Computed values

compound	space group	theory	G-modulus [GPa]	Young's modulus [GPa]
Hf8C3N4	C2/m, No. 12	DFT-r2SCAN	174	421
TiVC2	R-3m, No. 166	DFT-r2SCAN	217	522
InSb3Te6	P2_1/m, No. 11	r2SCAN+rVV10	8	21
Rb2Y2Al2OS6	P-31m, No. 162	DFT-r2SCAN	32	82